First-principles data

formula	symmetry	method	density ρ [g cm⁻³]	decomposition energy (negative if stable) [meV per atom]	crystal binding energy relative to isolated atoms [eV atom⁻¹]	total DOS at the Fermi energy [per eV per atom]
Tl3Cu8S8	I4/mmm	r2SCAN+rVV10	6.55	37	3.71	0.56